SiH$_2$CH$_3$ adsorbed on the W(110) surface by rev-vdW-DF2 -> nearest surface W distance from adsorbate Si 2.51 Å, nearest surface W distance from adsorbate H 1.83 Å, C–H bond length in the adsorbate 1.10 Å, C–Si bond length in the adsorbate 1.88 Å, longest Si–H bond in the adsorbed species 1.78 Å